Computed values

Compound	Space group	Case	Functional	Remark	Result
NaMg2AlS4	#121	+2.4% biaxial strain in the (100) plane	HSE06+BSE	-	refractive index at 589 nm with excitons 2.247
Ga5Al3TeSe7	#156	-	r2SCAN+D3(BJ)	-	mean electron mass 0.52 electron masses
TiGaB	#187	+1% biaxial strain in the (0001) plane	MACE-MPA-0 (machine-learned potential)	-	energy relative to the unstrained cell 3.541 meV/atom; mean in-plane stress, positive in tension 4.478 GPa
SrCuGe	#194	+1.6% biaxial strain in the (11-20) plane, other dimensions held	PBEsol	-	density of states within about 0.2 eV of the Fermi level 0.784 states/eV per atom; energy relative to the unstrained cell 4.327 meV/atom; mean in-plane stress, positive in tension 1.892 GPa
Sn3Pb5O12	#1	-	mBEEF	doubtful: it includes the strain energy of another functional's geometry	energy of formation -1.3 eV per atom
anti-CdCl2-type diyttrium carbide	-	-	PBEsol	-	elastic Debye temperature 284.9 K
Al4PAsSb2	#38	-	r2SCAN	-	volume 25 Å³ per atom
NaCaCdInBr6	#146	-	HSE06	-	elastic Debye temperature 146.0 K
TiP2O6F2	#164	-	PBEsol	doubtful: it includes the strain energy of another functional's geometry	energy of formation -2.7 eV per atom
Ni9Ga2Ge	#164	-	HSE06	-	density of states within about 0.4 eV of the Fermi level 0.216 states/eV per atom; spin polarisation near the Fermi level 27.01 %; largest spin moment on one atom 0.568 μB
BaAg2Sn2	#139	-	r2SCAN	without LO-TO splitting	top optical phonon 151 cm⁻¹
AlIn3GeO8	#8	on the lattice of AlGa3GeO8	PBEsol	-	static permittivity 12
Sb2Ga2Al3As7	R3m	-	GFN1-xTB (tight binding)	-	volume 24 Å³ per atom
KBaV2O6	#225	-	PET-OMat-S (machine-learned potential)	-	lowest optical phonon at the zone centre (negative if imaginary) -601.7 cm⁻¹
MgPt2Si2	#12	-	r2SCAN+rVV10	-	density of states within about 0.2 eV of the Fermi level 0.260 states/eV per atom
Sc4PdHg	P4/mmm	-	PBEsol	-	lowest optical phonon at the zone centre (negative if imaginary) 62.01 cm⁻¹
Cu2HgTiTe4	#121	-	LDA	-	lowest optical phonon at the zone centre (negative if imaginary) 36.01 cm⁻¹
LiVTe2	#194	on the lattice of LiNbTe2	r2SCAN	-	calculated band gap 0.2 eV
HfTaIn4	#123	-	HSE06	-	volume 22 Å³ per atom
In2AlAsSb2	#119	+3% biaxial strain in the (001) plane	LDA	-	calculated band gap 0.0 eV
HfVAl2	#123	-	LDA	-	calculated band gap 0.0 eV
InGaAl3P5	#44	+1% biaxial strain in the (001) plane	r2SCAN+D3(BJ)-ATM	-	volume 21 Å³ per atom
RhCuAl6	P4/mmm	-	HSE06	doubtful: it includes the strain energy of another functional's geometry	energy of formation -0.3 eV per atom
Ba2AuCu	Amm2	-	LDA	-	volume 30 Å³ per atom